First-principles data

[r2SCAN+rVV10] In2SbP in I-42d, (211) surface: surface energy = 0.74 J/m²
[r2SCAN+U] Ag₂MnF₆ in P3̄, (101̄0) face: surface energy = 0.35 J/m²
[r²SCAN] Li₃Cu₁₃ in Amm2, (011) face: surface energy = 1.28 J/m²
[r²SCAN] niobium monoarsenide in I4₁md, (107) face: surface energy = 2.04 J/m²
[r²SCAN] Ti₃Nb₃Sn₂ in R32, (123̄2) face: surface energy = 1.85 J/m²
[r²SCAN] HfTa2B6 in P6/mmm, (10-13) surface: surface energy = 2.02 J/m²
[r2SCAN+rVV10] AgIn₃As₂Se₂ in P4̄m2, (001) face: surface energy = 0.31 J/m²
[r²SCAN] Ca₂ZrO₄ in Pbam, (111) face: surface energy = 1.17 J/m²
[r2SCAN+rVV10] TlSeS in C2/c, (311̄) face (remark: perhaps lowered by a distortion): surface energy = 0.27 J/m²
[PBEsol] wurtzite mercury(II) selenide, (213̄0) face: surface energy = 0.17 J/m²
[r²SCAN] Y₃AlO₆ in Cmc2₁, (110) face: surface energy = 1.14 J/m²
[r²SCAN] MnNiSi₂ in P2₁, (210) face: surface energy = 1.73 J/m²